- pristine Ir(111), surface Ir atom (bonded to 9 Ir, and to Zn of the adsorbate; level with the adsorbate-free surface's top heavy atom; one of 3 alike) beside reacted ZnMe2 (split into CH3Zn (on Ir) and CH3 (on Ir)), coverage 0.98 × 10¹⁴ cm⁻²: r2SCAN+rVV10 (remark: other products may be lower) smallest bond length d(Ir–Ir) 2.68 angstrom, max. Ir-Ir bond distance 2.76 angstrom, Ir–Zn bond length to the adsorbate 2.65 angstrom